clean (100)-oriented TiN surface, reaction Co(CO)3(NO) → O* + C3CoNO3*, lateral cell area 1.16 nm², under 10 Pa of gas / transition-state theory on r2SCAN+rVV10 (remark: this method missed its lab check on sticking probabilities; its electronic state is in doubt; other bonds change too; the adsorbed molecule has a nearly broken bond) / log10 of the net rate per site in s⁻¹ at 150 °C, ignoring competing reactions 4.3 / log10 of the net rate per site in s⁻¹ at 250 °C, ignoring competing reactions 4.2 / log10 of the net rate per site in s⁻¹ at 350 °C, ignoring competing reactions 4.2 / log10 of the net rate per site in s⁻¹ at 450 °C, ignoring competing reactions 4.2
amorphous HfO2 with 6.7 F per nm², reaction F* + Hf(NMe2)4 → NMe2* + HfF(NMe2)3 (Hf(NMe2)4 = tetrakis(dimethylamido)hafnium), 1.19 nm² cell, gas at 10 Pa / transition-state theory on HSE06-D3(BJ)//r2SCAN+rVV10 (remark: r2SCAN+rVV10 missed its lab check on sticking probabilities; crowded by its periodic images; one patch of a glass that a learned potential made; the slab has a lower form) / activation energy of the reaction from the adsorbed state, from the local Arrhenius slope at 250 °C 0.70 eV / log10 of the first-order rate constant for reaction of the adsorbed species, in s⁻¹, at 250 °C 5.7 / log10 kr (reverse reaction, kr in s⁻¹) at 250 °C 9.4 / base-10 logarithm of the per-site forward rate in s⁻¹ at 250 °C, assuming no reverse reaction 4.1